DFT results

HfSiO4 [I41/amd], N on O's site next to Si on Hf's site, charge 0, spin 1/2, about Cs symmetry, nucleus: O with 1 Si at 1.59 Å and 1 Hf at 1.99 Å, 2.83 Å from the atom with the most spin, mean of 2 alike
functional: HSE06
isotropic ¹⁷O HFCC: -1.93 MHz
axial component of the ¹⁷O hyperfine tensor, (A∥ − A_iso)/2: -1.55 MHz
¹⁷O quadrupolar coupling constant CQ: -3.71 MHz
asymmetry parameter of the electric-field-gradient (EFG) tensor: 0.27
net spin within the atom's Voronoi cell: 0.006 electrons
site-projected net spin of p character (PAW sphere): 0.006 electrons

monoclinic HfO2 [P21/c], La on Hf's site next to Zr on Hf's site, charge +1, spin 1, about C1 symmetry, nucleus: O with 2 Hf at 2.05 to 2.11 Å, 1 O at 2.10 Å and 1 La at 2.34 Å, 3.36 Å from the atom with the most spin
functional: HSE06
isotropic ¹⁷O HFCC: -28.4 MHz
axial component of the ¹⁷O hyperfine tensor, (A∥ − A_iso)/2: -40.7 MHz
¹⁷O quadrupolar coupling constant CQ: -8.19 MHz
asymmetry parameter of the electric-field-gradient (EFG) tensor: 0.31
net spin within the atom's Voronoi cell: 0.490 electrons
spin-up minus spin-down s occupation in the atom's PAW sphere: 0.010 electrons

m-ZrO₂, (Ga_{Zr} + v_{O}) complex, charge +2, spin 1/2, on the O site with 3 Zr at a mean 2.09 Å, about C1 symmetry, nucleus: O with 1 Ga at 1.97 Å and 2 Zr at 2.18 to 2.68 Å, with the most spin
functional: PBEsol on HSE06 geometries
isotropic ¹⁷O HFCC: -26.8 MHz
axial component of the ¹⁷O hyperfine tensor, (A∥ − A_iso)/2: -92.9 MHz
¹⁷O quadrupolar coupling constant CQ: -7.91 MHz
net spin within the atom's Voronoi cell: 0.624 electrons

HfZrO4 [Pc], Si on Hf's site next to interstitial H, polar orthorhombic phase, Hf and Zr in alternate (001) planes, charge 0, spin 1/2, about C1 symmetry, nucleus: O with 1 H at 1.00 Å, 2 Zr at 2.17 to 2.29 Å and 1 Hf at 2.22 Å, 2.81 Å from the atom with the most spin
functional: HSE06
remark: this charge is never the stable one
isotropic ¹⁷O HFCC: -65.1 MHz
axial component of the ¹⁷O hyperfine tensor, (A∥ − A_iso)/2: -15.3 MHz
¹⁷O quadrupolar coupling constant CQ: -5.46 MHz
asymmetry parameter of the electric-field-gradient (EFG) tensor: 0.25
net spin within the atom's Voronoi cell: 0.085 electrons
spin-up minus spin-down s occupation in the atom's PAW sphere: 0.008 electrons

β-Ga₂O₃ [#12], (Ca_{Ga} + Liᵢ) complex, charge +1, spin 1/2, on the Ga site with 6 O at a mean 2.00 Å, about C1 symmetry, nucleus: O with 3 Ga at 1.86 to 1.95 Å, 2.77 Å from the atom with the most spin
functional: r2SCAN on HSE06 geometries
remark: in a test radical the isotropic part was over 25% off the all-electron value
isotropic ¹⁷O HFCC: -9.00 MHz
axial component of the ¹⁷O hyperfine tensor, (A∥ − A_iso)/2: -9.81 MHz

zircon (ZrSiO₄), (F_{O} + v_{O}) complex, charge -2, spin 1/2, about Cs symmetry, nucleus: O with 1 Si at 1.62 Å and 2 Zr at 2.13 to 2.26 Å, 3.88 Å from the atom with the most spin, mean of 2 alike
functional: DD-PBE0 on HSE06 geometries
isotropic ¹⁷O HFCC: -9.16 MHz
axial component of the ¹⁷O hyperfine tensor, (A∥ − A_iso)/2: -1.34 MHz
net spin within the atom's Voronoi cell: 0.020 electrons

alpha-Al₂O₃, (Ga_{Al} + Hᵢ) complex, charge 0, spin 1/2, about C3 symmetry, nucleus: O with 3 Al at 1.85 to 1.95 Å, 1 Ga at 1.93 Å and 1 H at 2.07 Å, 2.07 Å from the atom with the most spin, mean of 3 alike
functional: PBEsol on HSE06 geometries
remark: this charge is never the stable one
isotropic ¹⁷O HFCC: -40.3 MHz
axial component of the ¹⁷O hyperfine tensor, (A∥ − A_iso)/2: -11.5 MHz
¹⁷O quadrupolar coupling constant CQ: 2.47 MHz
net spin within the atom's Voronoi cell: 0.066 electrons

B1 MgO, Re_{Mg} center, charge +1, spin 1, about D4h symmetry, nucleus: O with 1 Re at 2.06 Å and 5 Mg at 2.14 to 2.17 Å, 2.06 Å from the atom with the most spin, mean of 2 alike
functional: PBEsol on HSE06 geometries
isotropic ¹⁷O HFCC: -0.61 MHz
axial component of the ¹⁷O hyperfine tensor, (A∥ − A_iso)/2: 4.96 MHz
¹⁷O quadrupolar coupling constant CQ: -2.47 MHz
net spin within the atom's Voronoi cell: 0.137 electrons

argutite (GeO₂), (Sb_{Ge} + v_{Ge}) complex, charge -2, spin 1/2, about C1 symmetry, nucleus: O with 3 Ge at 1.86 to 1.92 Å, 2.56 Å from the atom with the most spin
functional: r2SCAN on HSE06 geometries
remark: in a test radical the isotropic part was over 25% off the all-electron value
isotropic ¹⁷O HFCC: -3.94 MHz
axial component of the ¹⁷O hyperfine tensor, (A∥ − A_iso)/2: -5.09 MHz

rutile SnO₂ [#136], substitutional vanadium impurity at the tin site, charge 0, spin 1/2, about D2h symmetry, nucleus: O with 3 Sn at 2.05 to 2.07 Å, 3.8 Å from the atom with the most spin, mean of 4 alike
functional: DD-PBE0 on HSE06 geometries
isotropic ¹⁷O HFCC: -2.84 MHz
axial component of the ¹⁷O hyperfine tensor, (A∥ − A_iso)/2: -0.52 MHz
¹⁷O quadrupolar coupling constant CQ: 6.57 MHz
net spin within the atom's Voronoi cell: 0.003 electrons

hexagonal La₂O₃ [#164], Ti_{La} center, charge 0, spin 1/2, about Cs symmetry, nucleus: O with 1 Ti at 1.91 Å and 3 La at 2.50 to 2.58 Å, 1.91 Å from the atom with the most spin, mean of 2 alike
functional: DD-PBE0 on HSE06 geometries
isotropic ¹⁷O HFCC: 3.85 MHz
axial component of the ¹⁷O hyperfine tensor, (A∥ − A_iso)/2: -0.97 MHz
¹⁷O quadrupolar coupling constant CQ: -0.16 MHz
net spin within the atom's Voronoi cell: -0.001 electrons

anatase TiO₂, (F_{O} + Y_{Ti}) complex, charge +1, spin 1/2, about C2v symmetry, nucleus: O with 2 Ti at 2.13 to 2.14 Å and 1 Y at 2.33 Å, with the most spin
functional: r2SCAN on HSE06 geometries
remark: a lower, rearranged state exists; in a test radical the isotropic part was over 25% off the all-electron value
isotropic ¹⁷O HFCC: -98.4 MHz
axial component of the ¹⁷O hyperfine tensor, (A∥ − A_iso)/2: -124 MHz